DFT results

Calculations on Zr2Si in I4/mcm with PBEsol yield a rigidity modulus of 93 GPa and a Young's modulus E of 226 GPa.